| compound | symmetry | system | functional | ionization energy [eV] |
|---|---|---|---|---|
| ordered Hg0.2Zn0.8S0.4Te0.6 | R3m, No. 160 | (11-20) slab, 8.3 Å film | HSE06 | 5.76 |